Compound, Method, Hirshfeld stockholder charge of the first reactant's tantalum atom [e], "Si–Cl bond length (reacting bond, second reactant) [Å]", Mayer bond order (MBO) of the reactive Si–Cl bond in the second reactant, "q(Si) (Hirshfeld, second reactant) [e]"
gas-phase addition Ta((CH3)3CN)(N(CH3)2)3 + SiH2Cl2 → Ta(SiH2ClNC(CH3)3)(N(CH3)2)3Cl, ωB97X-D3(BJ), 0.67, 2.04, 1.18, 0.35